Calculated properties

Compound & Space group & Case & Functional & Substitution energy E_sub [eV] \\
\hline
Ag₂HgSnS₂Te₂ & Fmm2 & lead-on-silver substitution, 1-in-8 replacement & r²SCAN+rVV10 & 0.3 \\